Computed values

PBEsol predicts that FeCu4S4 (I-42m) has a V/N of 16.0 Å³ per atom.
r²SCAN gives 15R-zinc sulfide ((0001) in-plane biaxial strain of +4.5%, no out-of-plane cell relaxation) a nearest-neighbor distance averaged over all atoms of 2.377 Å, a minimum first-shell distance around S of 2.374 Å and a longest S bond length in the first coordination shell of 2.415 Å.